Calculated properties

We ran PBEsol on CdZn4Se5 (I-4m2) (-1% biaxial strain in the (100) plane) and found that its average electron effective mass is 0.08 m0.
We ran MACE-MPA-0 (machine-learned potential) on La2CuGa (P4/mmm, tetragonal) and found that its elastic stiffness constant C44 is 26.51 GPa, its Poisson's ratio ν_H in the Hill approximation is 0.314, its polycrystalline longitudinal sound velocity is 3.360 km/s, its polycrystalline shear wave velocity is 1.750 km/s and its Debye temperature Θ_D from the average sound velocity is 198.0 K.